When a free-standing (100) film of 8 cation layers cut from tetragonal (P42/nmc) HfO2 (indexed on a 3.6 × 3.6 × 5.2 Å cell, with 3 HCl taken up on each face per 37 Å² cell) is calculated with LDA on r²SCAN+rVV10 geometries (remark: not checked against measurements), the surface formation energy (mean of both faces, relative to the crystal and free HCl at 0 K) is -0.7 J m-2, the energy with respect to the bulk monoclinic (P21/c) phase and isolated HCl at 0 K is -76.1 meV per cation and the ΔE_bulk of the parent phase relative to the m-phase (P21/c) is 114.6 meV per cation.